DFT results

Crystal	Space group	Case	Functional	Remark	κ_lat at 300 K with the defect modeled as a pure force-constant perturbation [W/(m K)]
4H-carborundum	P6_3mc	Sc on the C site, 4H phase, 1×10²⁰ cm⁻³ of off-center Sc_C(h) in the +1 charge state, akin to a vacancy-interstitial complex, without electron-phonon scattering, orientationally averaged	r²SCAN + T-matrix and Boltzmann transport	this method missed its lab check on dopants that give free carriers; the defect's scattering is probably a little low	196